We ran r²SCAN on Sr₃Cu₄Al₂ (C2/m, no. 12) and found that its ⟨V_Bader⟩(Sr) is 21.5 Å3, its ⟨V_Bader⟩(Cu) is 24.8 Å3 and its ⟨V_Bader⟩(Al) is 20.8 Å3. When Fe2Rh9Cu (P4/mmm) is calculated with r²SCAN, the ⟨V_Bader⟩(Fe) is 9.8 Å3, the ⟨V_Bader⟩(Rh) is 14.6 Å3 and the ⟨V_Bader⟩(Cu) is 10.4 Å3.